Crystal & Symmetry & System & experimental value & Functional & Remark & Result \\
\hline
W4Cu3 & Fmm2 & - & - & PET-OMat-S (machine-learned potential) & - & lowest zone-center optical phonon frequency (negative if imaginary) 22.85 1/cm \\
WZ InAs & - & - & - & r2SCAN & - & lowest zone-center optical phonon frequency (negative if imaginary) 40.21 1/cm \\
Al2NiCo3 & Amm2 & - & - & SevenNet-l3i5 (machine-learned potential) & - & lowest zone-center optical phonon frequency (negative if imaginary) -25.12 1/cm \\
In2AsSb & P3m1 & ε_biax = +3% in the (0001) plane & - & SevenNet-l3i5 (machine-learned potential) & - & lowest zone-center optical phonon frequency (negative if imaginary) 41.21 1/cm \\
GeSi2 & C2/m & ε_biax = +1.5% in the (001) plane & - & PBEsol & - & lowest zone-center optical phonon frequency (negative if imaginary) 99.35 1/cm \\
alpha-MgCl2 & R-3m & - & refractive index 1.675 (at 589 nm) & PBE+D3(BJ) & - & lowest zone-center optical phonon frequency (negative if imaginary) 156.9 1/cm; average high-frequency dielectric constant 2.871; static refractive index n(0) averaged over directions 1.694; ne − no -0.075 \\
Ge5Si & P3m1 & at a pressure of 1.5 GPa & - & PBE & - & lowest zone-center optical phonon frequency (negative if imaginary) 55.52 1/cm \\
PtTaTe4 & C2/m & - & - & rev-vdW-DF2 & - & lowest zone-center optical phonon frequency (negative if imaginary) -55.54 1/cm \\
Al3Ga3NAs5 & Pmm2 & - & - & MACE-MPA-0 (machine-learned potential) & - & lowest zone-center optical phonon frequency (negative if imaginary) 49.52 1/cm \\
cubic NbSrO3 & - & - & - & PET-OMAD-S (machine-learned potential) & - & lowest zone-center optical phonon frequency (negative if imaginary) 77.77 1/cm \\
WMoS2Te2 & P-6m2 & ε_biax = -1.5% in the (0001) plane & - & MACE-MPA-0+D3(BJ) (machine-learned potential) & - & lowest zone-center optical phonon frequency (negative if imaginary) 15.58 1/cm \\
SnNbPb2O6 & I4mm & - & - & SevenNet-0 (machine-learned potential) & doubtful: it relaxed to a cell whose proportions differ from the given one's by over 8% & lowest zone-center optical phonon frequency (negative if imaginary) -80.50 1/cm \\